First-principles data

r²SCAN+rVV10 on rescaled rev-vdW-DF2 geometries predicts that indium incorporated at one Si lattice site 4.6 Å beneath the NiSi2(111) surface (Si-terminated) (remark: the same calculation in rev-vdW-DF2 missed its lab check on pure metals) has a reaction energy of In-for-Si substitution by InH3 gas, with 3/2 H2(g) and solid Si as by-products of -1.15 eV.

ωB97X-D3(BJ) gives gaseous Ir(C2H4)⁺ (triplet, cation of: (ethylene)iridium) a ZPVE of 1.470 eV, a minimum harmonic frequency ω_min of 430 1/cm and a highest harmonic vibrational frequency of 3230 1/cm.